Simulation summary

Within DFT (r2SCAN), triclinic Cs4U3Mo3O20 (P1) is found to have a cesium 5p occupation number per atom of 5.9, a barycentre of the filled part of the Cs 5p band referenced to the valence band edge E_v of -6.28 eV, a uranium 6d occupation number per atom of 1.7, a barycentre of the filled part of the U 6d band referenced to the valence band edge E_v of -3.28 eV, a uranium 5f occupation number per atom of 2.6 and a barycentre of the filled part of the U 5f band referenced to the valence band edge E_v of -1.76 eV.
monoclinic MnTi(PO4)2 (P2_1/m) was studied in r²SCAN+U, where its manganese 3d occupation number per atom equals 5.1, its barycentre of the filled part of the Mn 3d band referenced to the valence band edge E_v equals -2.19 eV, its titanium 3d occupation number per atom equals 1.9, its barycentre of the filled part of the Ti 3d band referenced to the valence band edge E_v equals -5.01 eV, its phosphorus 3p occupation number per atom equals 1.0 and its barycentre of the filled part of the P 3p band referenced to the valence band edge E_v equals -6.54 eV.